Computed values

ordered Cd$_{0.5}$Zn$_{0.5}$S (I$\bar{4}$2d, No. 122), (110) face, film thickness 7.9 Å by rMS-RPBEl → ionization potential 5.96 eV
ordered Mg$_{0.5}$Cd$_{0.25}$Zn$_{0.25}$S (I$\bar{4}$2m, No. 121), Ag$_{Cd}$ center, substitution level 1/5 by r²SCAN+D3(BJ)-ATM → energy of substitution 2.43 eV
stibnite (Sb$_{2}$S$_{3}$), C$_{S}$ center (2-fold site), substitution level 1/24 by HISS (remark: doubtful: the moment doesn't fit the electron count, so bands are partly filled on this k-mesh) → calculated largest E$_{g}$ near the Fermi energy 0.655 eV, calculated energy gap between occupied and unoccupied states 0.000 eV, total spin magnetic moment of the cell 1.5 μ_B, maximum spin magnetic moment on a single atom 0.642 μ_B; vs experiment: undoped Sb2S3 (Pnma): band gap = 1.68 eV
Pd$_{8}$Cu$_{3}$ (C2/m, No. 12), (100) face, film thickness 8.3 Å by OFR2 → mean density of states in a window of roughly ±0.2 eV centred on E$_{F}$ 1.380 states/eV per atom
Ti2Co2Pd (P4/mbm), (100) surface, 10.1 Å film by HSE06 → work function φ 3.86 eV
Y$_{7}$LuC$_{3}$N (R3m, No. 160) by PBEsol → mean density of states in a window of roughly ±0.4 eV centred on E$_{F}$ 0.794 states/eV per atom, energy of mixing ΔE$_{mix}$ (reference states: Y$_{8}$C$_{3}$N and Lu$_{8}$C$_{3}$N, both in space group R$\bar{3}$m) 0.003 meV/atom
Mg3Y3Zn2Al, (10-10) film, about 13 Å thick (on the ordered crystal's own axes) by PBEsol → mean density of states in a window of roughly ±0.2 eV centred on E$_{F}$ 0.888 states/eV per atom
ordered Mo$_{0.5}$W$_{0.5}$PdPt (Pmm2, No. 25) by r²SCAN → mean density of states in a window of roughly ±0.4 eV centred on E$_{F}$ 0.560 states/eV per atom, energy of mixing ΔE$_{mix}$ (reference states: MoWPt$_{4}$ and MoWPd$_{4}$, both in space group Pmmn) -24.91 meV/atom